Formula  Case  Functional  Remark  on-site magnetic moment of Ce in the -2 charge state, integrated over the PAW sphere [Bohr magnetons]
beta-trisilicon tetranitride  Ce-on-Si substitution (CeSi)  r2SCAN  the spin is unsure  1.40